Sr2NiO4 (space group Fd-3m), (211) surface; r²SCAN; surface energy per unit area: 0.09 J/m^2